Computed values

When interstitial carbon close to the interface of nitridated SiO2 on the polar faces of 4H-SiC (2.2 Å into the amorphous SiO2 from interface 2, the C face, (000-1), of 4H-SiC against nitrided SiO2, bonded to 1 O + 1 Si at charge +2, bonded to 1 O + 2 Si at charge -2) is calculated with TASK (remark: one site in one model; a metastable level in HSE06; includes a wider rearrangement of the stack; the same calculation in HSE06 missed its lab check), the +1/0 trap level above the valence band edge of 4H-SiC is 0.27 eV.